Q: What does r2SCAN+D3(BJ) give for Ag2Pb (Fm-3m, No. 225)?
A: The density of states N(E) averaged over approximately EF ± 0.2 eV is 0.393 states/eV per atom and the average Fermi velocity is 10.59 10⁵ m/s.

Task: estimate the LDA result for hexagonal FeTe (P63/mmc) (-1% uniaxial strain along [0001]).
Answer: density of states N(E) averaged over approximately EF ± 0.2 eV 0.978 states/eV per atom, average Fermi velocity 2.824 10⁵ m/s, spin polarisation in the vicinity of the Fermi level -36.76 % and largest on-site spin moment 2.018 μ_B
Measurements on unstrained FeTe (P4/nmm) find an ordered moment of 2 μB (for Fe, approximate value, slight excess Fe, neutron diffraction).

Task: estimate the MS2 result for Sc2TaSbN4 (P-6m2).
Answer: density of states N(E) averaged over approximately EF ± 0.2 eV 0.218 states/eV per atom

Task: estimate the LDA result for TiCu (Amm2, No. 38).
Answer: density of states N(E) averaged over approximately EF ± 0.2 eV 0.955 states/eV per atom

Q: What does GFN1-xTB (tight binding) give for a free-standing 2D crystal of niobium(IV) sulfide (NbS2)?
A: The density of states N(E) averaged over approximately EF ± 0.2 eV is 1.474 states/eV per atom.

Task: estimate the r2SCAN result for IrInAs (F-43m, No. 216).
Answer: density of states N(E) averaged over approximately EF ± 0.2 eV 0.498 states/eV per atom and average Fermi velocity 6.207 10⁵ m/s

Task: estimate the MS2 result for WMoN2 (P-6m2).
Answer: density of states N(E) averaged over approximately EF ± 0.2 eV 0.534 states/eV per atom and average Fermi velocity 6.251 10⁵ m/s

Task: estimate the LAK result for Sb2RuFeO6 (Pmm2, No. 25) (remark: doubtful).
Answer: density of states N(E) averaged over approximately EF ± 0.2 eV 0.315 states/eV per atom, spin polarisation in the vicinity of the Fermi level -75.65 % and largest on-site spin moment 3.750 μ_B

Task: estimate the PBE result for Pt3PdGe2Si2 (Pm).
Answer: density of states N(E) averaged over approximately EF ± 0.2 eV 0.266 states/eV per atom

Q: What does PBEsol give for Mn2Sb (P4/nmm) (remark: not the ground state)?
A: The density of states N(E) averaged over approximately EF ± 0.2 eV is 0.899 states/eV per atom, the spin polarisation in the vicinity of the Fermi level is -14.59 % and the largest on-site spin moment is 2.924 μ_B.
Experimentally, Mn2Sb (P4/nmm) has an ordered moment of 2.1 μB (Cu2Sb type, for Mn, Mn1 site, antiparallel to Mn2).

Q: What does PBE+D3(BJ) give for SnSeTe (P3m1) (+2% biaxial strain in the (0001) plane, other dimensions held)?
A: The density of states N(E) averaged over approximately EF ± 0.2 eV is 0.539 states/eV per atom, the average Fermi velocity is 6.960 10⁵ m/s, the strain-induced change in total energy is 7.422 meV/atom and the average in-plane stress (σxx + σyy)/2 (tensile > 0) is 2.203 GPa.

Task: estimate the WC result for Sb2GaP3 (P-6m2).
Answer: density of states N(E) averaged over approximately EF ± 0.2 eV 0.346 states/eV per atom

Q: What does PBE give for Co2ZrSi2 (I4/mmm)?
A: The density of states N(E) averaged over approximately EF ± 0.2 eV is 0.532 states/eV per atom.

Task: estimate the PBE result for Mn2CoNiSb2 (R3m, No. 160) (+1.6% equibiaxial strain in (11-20)) (remark: doubtful: the average over energy may be far from the value at the Fermi level itself, and can even change the other way).
Answer: density of states N(E) averaged over approximately EF ± 0.2 eV 0.422 states/eV per atom and spin polarisation in the vicinity of the Fermi level 75.96 %

Q: What does r2SCAN give for rock-salt CdTe (Fm-3m) (-2.25% uniaxial strain along [110])?
A: The density of states N(E) averaged over approximately EF ± 0.2 eV is 0.331 states/eV per atom, the average Fermi velocity is 5.165 10⁵ m/s, the strain-induced change in total energy is 2.426 meV/atom and the uniaxial tensile stress (negative in compression) is -1.241 GPa.

Q: What does r2SCAN give for TiVMoN3 (P3m1) (at 1.5 GPa)?
A: The density of states N(E) averaged over approximately EF ± 0.2 eV is 0.495 states/eV per atom.

Task: estimate the PBEsol result for Zr4CoHg (I422, No. 97).
Answer: density of states N(E) averaged over approximately EF ± 0.2 eV 1.235 states/eV per atom

Q: What does TPSS give for Hf4ZrC2N3 (Imm2, No. 44) (-0.5% equibiaxial strain in (001))?
A: The density of states N(E) averaged over approximately EF ± 0.2 eV is 0.264 states/eV per atom.

Task: estimate the optB88-vdW result for CuGe2SnTe5 (P3m1, No. 156).
Answer: density of states N(E) averaged over approximately EF ± 0.2 eV 0.710 states/eV per atom

Q: What does r2SCAN+D4 give for Cu5S4Te (Cm, No. 8)?
A: The density of states N(E) averaged over approximately EF ± 0.2 eV is 0.731 states/eV per atom.

Q: What does PBE give for Ga3B2P3Sb2 (R3m, No. 160) (pressure: 4 GPa)?
A: The density of states N(E) averaged over approximately EF ± 0.2 eV is 0.117 states/eV per atom.

Q: What does PBE give for iron monoarsenide (FeAs) (P63/mmc, No. 194)?
A: The density of states N(E) averaged over approximately EF ± 0.2 eV is 0.855 states/eV per atom, the average Fermi velocity is 3.416 10⁵ m/s, the spin polarisation in the vicinity of the Fermi level is -31.91 % and the largest on-site spin moment is 0.947 μ_B.
Experimentally, FeAs (MnP type, Pnma) has an ordered moment of 0.51 μB (for Fe, double helix).

Task: estimate the PBEsol result for a free-standing 2D crystal of ReWTe3S.
Answer: density of states N(E) averaged over approximately EF ± 0.2 eV 0.317 states/eV per atom

Q: What does PBEsol give for Ta2CrCN2 (P-6m2, No. 187) (lattice fixed to that of Ta2WCN2) (remark: doubtful)?
A: The density of states N(E) averaged over approximately EF ± 0.2 eV is 0.498 states/eV per atom, the orientationally averaged unscreened plasma frequency is 1.730 eV, the in-plane Drude plasma frequency is 2.020 eV, the free-carrier plasma energy in the c direction is 0.903 eV, the direction-averaged ρλ is 28.35 10⁻¹⁶ Ω m² and the basal-plane ρλ is 21.86 10⁻¹⁶ Ω m².

Task: estimate the PBE result for platinum (Pt) (Fm-3m, No. 225).
Answer: density of states N(E) averaged over approximately EF ± 0.2 eV 1.874 states/eV per atom, average Fermi velocity 4.120 10⁵ m/s, shear modulus (VRH average) 54.63 GPa, Hill Young's modulus EH 152.8 GPa, stiffness matrix element C11 309.5 GPa and stiffness matrix element C12 221.0 GPa
In the lab, it shows a shear modulus of 63 GPa, a Young's modulus of 168 GPa (fcc), a C11 of 347 GPa (cubic, single crystal, 298 K) and a C12 of 251 GPa (fcc).

Q: What does r2SCAN give for FeRu3PtNi3 (P-4m2, No. 115)?
A: The density of states N(E) averaged over approximately EF ± 0.2 eV is 1.022 states/eV per atom, the spin polarisation in the vicinity of the Fermi level is -12.09 % and the largest on-site spin moment is 2.871 μ_B.

Q: What does optB88-vdW give for tantalum(IV) selenide (TaSe2) (P63/mmc, No. 194)?
A: The density of states N(E) averaged over approximately EF ± 0.2 eV is 0.832 states/eV per atom.

Task: estimate the PBE result for Zn2SbBr (R-3m).
Answer: density of states N(E) averaged over approximately EF ± 0.2 eV 0.285 states/eV per atom and average Fermi velocity 7.745 10⁵ m/s

Task: estimate the LDA result for InNbCGe (R3m) (on the lattice of GaNbCGe).
Answer: density of states N(E) averaged over approximately EF ± 0.2 eV 0.463 states/eV per atom and average Fermi velocity 5.731 10⁵ m/s

Task: estimate the revPBE result for TiYAl2O6 (P4/mmm, No. 123) (lattice fixed to that of LuYAl2O6).
Answer: density of states N(E) averaged over approximately EF ± 0.2 eV 0.272 states/eV per atom, spin polarisation in the vicinity of the Fermi level 100 % and largest on-site spin moment 0.908 μ_B

Task: estimate the vdW-DF-cx result for SbVAs2F2 (P-6m2, No. 187) (-1.5% equibiaxial strain in (0001)).
Answer: density of states N(E) averaged over approximately EF ± 0.2 eV 0.334 states/eV per atom

Task: estimate the r2SCAN result for TiMoAlC (P-3m1) (at 6 GPa).
Answer: density of states N(E) averaged over approximately EF ± 0.2 eV 0.288 states/eV per atom